Relaxed structures from a DFT study of an O dangling bond (backed by one Al) near the interface of amorphous Al2O3 on monolayer WSe2

They can include metastable forms and reference structures, such as a clean host or a free molecule. Learned potentials proposed many of the starting structures, and made any amorphous part.

A reaction's end (Al64H8O100Se32W16), relaxed in HSE06+D3(BJ):
220
Lattice="13.1978 0 0 0 11.4296 0 0 0 19.3007" pbc="T T T"
Se 0.488 0.659 1.639
Se 3.785 0.663 1.629
Se 7.09 0.673 1.648
Se 2.131 3.511 1.638
Se 5.439 3.508 1.649
Se 0.464 6.361 1.638
Se 3.783 6.354 1.61
Se 7.088 6.363 1.634
Se 2.126 9.227 1.615
Se 5.434 9.236 1.615
Se 8.735 9.243 1.632
Se 12.025 9.242 1.629
Se 10.384 0.68 1.664
Se 8.719 3.525 1.683
Se 12.018 3.537 1.685
Se 10.371 6.383 1.682
W 0.488 2.568 3.3
W 3.778 2.563 3.295
W 7.08 2.565 3.322
W 10.378 2.583 3.327
W 2.134 5.42 3.278
W 5.428 5.423 3.287
W 8.719 5.429 3.322
W 12.029 5.43 3.324
W 0.476 8.273 3.274
W 3.784 8.261 3.255
W 7.078 8.278 3.272
W 10.381 8.299 3.296
W 2.141 11.132 3.277
W 5.432 11.137 3.285
W 8.728 11.137 3.303
W 12.046 11.138 3.295
Se 0.507 0.658 4.926
Se 3.783 0.655 4.941
Se 10.39 0.659 4.95
Se 2.136 3.527 4.95
Se 0.495 6.375 4.943
Se 3.777 6.371 4.928
Se 7.062 6.39 4.946
Se 2.145 9.207 4.905
Se 5.414 9.219 4.915
Se 8.716 9.221 4.931
Se 12.042 9.235 4.94
Se 7.074 0.649 4.956
Se 5.418 3.524 4.956
Se 8.722 3.525 4.984
Se 12.042 3.522 4.974
Se 10.377 6.403 4.956
H 1.498 8.134 7.115
H 1.755 11.205 7.128
H 9.572 6.284 7.436
O 12.373 0.664 7.693
H 7.477 8.585 7.721
O 6.993 9.419 7.799
O 9.742 10.313 7.766
O 1.521 10.584 7.823
O 1.436 2.264 7.919
Al 10.66 0.44 8.031
O 9.489 5.484 7.952
O 1.383 7.701 7.97
O 4.263 7.553 8.098
O 9.143 1.183 8.219
O 6.908 6.171 8.161
O 6.664 0.516 8.343
O 7.106 3.437 8.311
O 12.053 6.106 8.338
O 12.193 9.048 8.343
O 4.322 1.982 8.389
O 11.727 3.333 8.366
Al 8.072 10.937 8.379
Al 13.009 2.24 8.465
O 4.429 4.778 8.515
Al 5.348 8.983 8.482
O 4.263 10.357 8.6
Al 13.043 10.645 8.609
Al 5.412 3.343 8.687
Al 12.925 7.468 8.709
Al 10.968 4.822 8.828
Al 7.978 5 8.821
Al 5.397 6.353 8.889
Al 5.089 0.466 8.984
Al 2.773 7.388 9.026
Al 2.652 2.064 9.071
Al 8.29 2.379 9.096
Al 10.62 9.499 9.05
Al 2.493 10.338 9.37
O 9.345 3.745 9.533
O 11.395 11.082 9.643
O 2.337 5.904 9.83
O 5.947 8.065 9.822
O 9.821 8.254 9.883
O 2.75 0.535 10.013
O 0.772 10.152 10.036
O 8.421 10.518 10.107
O 13.195 1.776 10.228
Al 3.627 4.667 10.165
O 2.932 8.727 10.2
O 2.513 3.24 10.417
O 5.331 3.411 10.508
O 0.171 7.473 10.458
O 7.783 1.777 10.64
O 10.683 5.542 10.647
O 4.941 5.946 10.635
O 5.131 0.666 10.726
O 7.635 5.055 10.665
Al 11.997 0.764 11.147
Al 1.049 6.017 11.108
Al 8.597 9.001 11.123
O 0.109 4.49 11.244
Al 9.275 4.474 11.224
Al 10.748 7.292 11.27
Al 8.604 0.322 11.435
Al 0.032 9.248 11.372
Al 6.184 1.849 11.512
Al 0.949 2.83 11.506
Al 5.8 7.717 11.496
Al 6.045 4.782 11.563
Al 3.554 0.658 11.659
O 10.281 0.964 11.655
O 11.51 8.893 11.696
O 9.142 7.492 11.977
Al 3.042 8.718 11.988
O 6.967 8.962 12.014
O 10.473 3.514 12.158
Al 11.775 4.748 12.153
O 12.666 10.868 12.246
O 3.646 10.405 12.388
O 7.102 0.459 12.533
O 1.902 1.057 12.53
O 2.075 6.233 12.462
O 1.362 8.902 12.536
O 9.129 10.132 12.488
O 12.589 1.878 12.635
O 6.63 3.309 12.614
O 6.482 6.402 12.617
O 11.743 6.506 12.621
O 4.429 7.839 12.618
O 4.336 1.933 12.786
O 4.572 4.803 13.002
O 1.837 3.499 13.064
O 8.777 5.145 13.116
Al 8.14 6.786 13.14
Al 10.902 10.058 13.05
Al 10.64 1.957 13.213
Al 0.358 0.559 13.48
Al 7.446 9.712 13.586
Al 2.675 5.148 13.703
O 8.766 2.242 13.784
Al 7.96 3.791 13.814
O 12.287 4.309 13.795
Al 5.049 6.499 13.777
Al 2.77 2.006 13.887
Al 5.225 3.246 13.884
O 10.868 0.127 14.04
Al 7.531 1.049 14.108
Al 4.014 10.432 14.111
Al 11.883 7.129 14.237
O 7.961 8.082 14.333
O 11.047 8.739 14.345
Al 1.246 9.028 14.274
Al 0.543 3.591 14.395
O 5.65 10.019 14.586
O 0.551 10.595 14.685
O 3.402 0.51 14.836
O 6.614 4.352 14.817
O 3.633 6.23 14.812
O 2.947 9.157 14.817
O 7.986 10.945 14.782
O 1.001 1.904 14.858
O 6.181 1.861 14.904
O 3.711 3.258 14.936
O 0.277 7.695 14.913
O 11.032 2.363 14.965
O 1.456 4.976 15.025
Al 11.292 4.098 15.276
O 11.153 6 15.394
O 5.92 6.992 15.429
Al 10.717 0.692 15.722
O 9.542 4.236 15.964
Al 7.631 7.702 16.063
Al 10.646 9.002 16.082
O 12.87 3.671 16.203
Al 4.471 6.481 16.32
Al 5.849 10.22 16.358
O 12.303 0.554 16.543
O 9.086 1.259 16.484
Al 6.707 4.765 16.505
O 9.501 7.757 16.512
O 9.989 10.517 16.498
Al 0.283 10.632 16.512
Al 8.315 10.984 16.53
Al 3.285 0.576 16.604
Al 9.732 5.996 16.551
Al 3.105 9.019 16.63
Al 6.143 1.834 16.676
Al 0.302 1.888 16.749
Al 3.713 3.571 16.693
Al 0.944 4.878 16.706
Al 0.237 7.863 16.73
O 7.874 6.031 16.823
O 7.252 9.28 16.796
O 12.223 9.131 16.856
O 4.153 10.442 16.923
O 1.594 0.503 17.03
Al 9.043 2.893 17.028
O 4.96 4.86 16.962
O 1.415 9.195 16.965
O 6.672 0.224 17.052
O 4.395 1.939 17.131
O 7.236 3.17 17.216
O 3.809 7.656 17.323
O 2.193 3.879 17.387
O 0.276 6.306 17.427
O 10.754 5.572 18.038
H 11.706 5.807 17.959
O 10.201 3.152 18.319
H 10.641 4.571 18.278
O 13.099 2.288 18.414
H 11.019 2.644 18.44
H 0.554 2.823 18.866

A reaction's end (Al64H8O100Se32W16), relaxed in HSE06+D3(BJ):
220
Lattice="13.1978 0 0 0 11.4296 0 0 0 19.3007" pbc="T T T"
Se 0.421 0.712 1.589
Se 3.723 0.717 1.579
Se 7.029 0.727 1.601
Se 10.319 0.732 1.618
Se 2.066 3.568 1.585
Se 5.377 3.564 1.599
Se 8.658 3.582 1.634
Se 11.948 3.59 1.628
Se 0.397 6.417 1.581
Se 3.72 6.411 1.56
Se 7.026 6.419 1.586
Se 10.308 6.438 1.62
Se 2.063 9.281 1.564
Se 5.373 9.292 1.566
Se 8.672 9.299 1.585
Se 11.959 9.297 1.58
W 0.422 2.623 3.246
W 3.715 2.619 3.243
W 2.068 5.477 3.226
W 5.365 5.478 3.238
W 0.413 8.328 3.221
W 3.722 8.318 3.205
W 7.014 8.333 3.225
W 10.317 8.349 3.247
W 2.077 11.186 3.226
W 5.37 11.191 3.236
W 11.981 11.192 3.249
W 7.017 2.621 3.272
W 10.313 2.635 3.278
W 8.658 5.485 3.273
W 11.963 5.486 3.269
W 8.666 11.192 3.259
Se 0.445 0.714 4.875
Se 3.719 0.71 4.89
Se 7.009 0.707 4.908
Se 10.33 0.713 4.91
Se 2.07 3.582 4.895
Se 5.354 3.578 4.906
Se 8.658 3.58 4.934
Se 11.978 3.578 4.92
Se 0.429 6.432 4.889
Se 3.712 6.428 4.877
Se 6.998 6.444 4.898
Se 10.315 6.455 4.908
Se 2.08 9.261 4.854
Se 5.352 9.275 4.869
Se 8.653 9.274 4.884
Se 11.98 9.287 4.89
H 1.494 8.015 7.088
H 1.788 11.181 7.116
H 9.582 6.217 7.401
O 12.372 0.636 7.677
H 7.466 8.561 7.731
O 9.732 10.296 7.749
O 6.991 9.401 7.814
O 1.542 10.569 7.816
O 1.44 2.199 7.934
Al 10.651 0.423 7.978
O 9.497 5.448 7.963
O 1.383 7.667 7.982
O 4.272 7.545 8.114
O 9.155 1.176 8.239
O 6.925 6.175 8.183
O 6.679 0.505 8.326
O 12.192 9.023 8.322
O 4.344 1.975 8.408
Al 13.005 2.214 8.447
O 11.733 3.316 8.364
O 7.122 3.431 8.351
O 12.052 6.08 8.39
Al 8.073 10.922 8.39
O 4.445 4.776 8.544
Al 5.349 8.978 8.506
O 4.271 10.359 8.615
Al 13.056 10.609 8.566
Al 5.428 3.34 8.729
Al 12.926 7.447 8.724
Al 7.987 4.999 8.85
Al 10.96 4.793 8.864
Al 5.414 6.35 8.915
Al 5.12 0.459 8.993
Al 2.782 7.381 9.036
Al 10.617 9.48 9.024
Al 2.675 2.044 9.072
Al 8.313 2.374 9.129
Al 2.5 10.342 9.376
O 9.37 3.734 9.58
O 11.388 11.057 9.618
O 2.359 5.916 9.88
O 5.941 8.065 9.851
O 9.849 8.264 9.92
O 0.761 10.16 10.022
O 2.76 0.529 10.053
O 8.429 10.517 10.119
O 13.154 1.784 10.244
Al 3.654 4.665 10.2
O 2.925 8.73 10.203
O 2.492 3.252 10.373
O 5.324 3.41 10.547
O 0.173 7.492 10.474
O 5.177 0.647 10.731
O 7.799 1.763 10.666
O 7.644 5.056 10.682
O 10.67 5.546 10.694
O 4.972 5.941 10.663
Al 11.974 0.693 11.055
Al 1.052 6.04 11.139
Al 8.596 9.012 11.155
O 0.096 4.518 11.264
Al 9.263 4.46 11.285
Al 10.753 7.32 11.296
Al 0.938 2.882 11.42
Al 0.049 9.267 11.385
Al 8.621 0.321 11.46
Al 5.799 7.673 11.522
Al 6.2 1.837 11.581
Al 6.079 4.758 11.613
Al 3.619 0.598 11.682
O 10.335 0.979 11.676
O 11.534 8.938 11.758
O 9.151 7.515 12.019
Al 3.068 8.713 11.988
O 6.961 8.946 12.035
O 10.513 3.504 12.19
Al 11.755 4.798 12.172
O 12.708 10.958 12.229
O 3.745 10.345 12.39
O 2.043 6.171 12.519
O 1.385 8.903 12.537
O 9.144 10.156 12.491
O 7.131 0.453 12.574
O 11.756 6.554 12.624
O 4.409 7.784 12.632
O 2.032 0.884 12.663
O 6.69 3.308 12.659
O 6.479 6.379 12.656
O 4.427 1.882 12.79
O 12.856 2.055 12.772
O 1.924 3.386 12.966
O 4.577 4.771 13.017
O 8.791 5.138 13.11
Al 10.876 10.079 13.101
Al 8.139 6.775 13.16
Al 10.62 1.969 13.261
Al 0.446 0.518 13.488
Al 7.384 9.684 13.624
Al 2.629 5.037 13.722
O 8.821 2.231 13.774
O 12.255 4.396 13.842
Al 4.996 6.444 13.798
Al 2.88 1.95 13.886
Al 5.309 3.245 13.906
Al 8.104 3.831 14.034
O 10.901 0.185 14.055
Al 7.599 1.035 14.149
Al 0.443 3.354 14.055
Al 4.032 10.386 14.127
Al 11.808 7.169 14.247
Al 1.259 8.964 14.283
O 7.919 8.056 14.359
O 11.01 8.791 14.4
O 5.666 9.982 14.609
O 0.561 10.538 14.684
O 3.547 6.138 14.844
O 2.965 9.11 14.825
O 8.005 10.893 14.789
O 3.466 0.469 14.883
O 6.234 1.842 14.93
O 3.754 3.211 14.916
O 6.6 4.343 14.858
O 1.331 4.689 14.935
O 0.236 7.657 14.906
O 0.988 1.902 14.979
O 11.142 2.419 15.008
Al 11.17 4.214 15.233
O 10.902 6.073 15.297
O 5.842 6.949 15.433
O 9.318 4.166 15.745
Al 10.777 0.719 15.762
Al 7.577 7.693 16.085
Al 10.625 8.993 16.161
O 9.045 1.259 16.338
Al 4.402 6.433 16.337
Al 5.862 10.2 16.386
Al 6.631 4.751 16.549
Al 0.278 10.53 16.509
Al 8.334 10.971 16.528
Al 3.342 0.504 16.643
O 12.378 0.497 16.551
O 12.409 4.264 16.581
Al 0.928 4.831 16.62
Al 9.639 6.042 16.626
O 9.423 7.805 16.581
Al 3.124 8.974 16.649
O 10.028 10.549 16.563
Al 6.142 1.808 16.694
Al 3.649 3.477 16.667
Al 0.297 7.803 16.738
Al 0.524 1.722 16.808
O 7.79 6.031 16.846
O 7.242 9.264 16.828
O 12.236 9.043 16.887
O 1.432 9.164 16.936
Al 8.969 2.869 16.967
O 4.858 4.801 16.986
O 4.183 10.385 16.958
O 6.69 0.205 17.07
O 1.669 0.366 17.093
O 4.397 1.894 17.152
O 7.182 3.159 17.249
O 2.012 3.544 17.21
H 11.896 4.725 17.309
O 0.809 6.345 17.393
O 3.854 7.642 17.361
O 10.596 5.501 17.972
O 13.019 2.293 18.294
H 10.942 2.626 18.309
O 10.03 2.951 18.313
H 10.323 4.681 18.413
H 0.352 2.934 18.764
